Computed values

[GGA-PBEsol] MoV (#221): K_0 = 244 GPa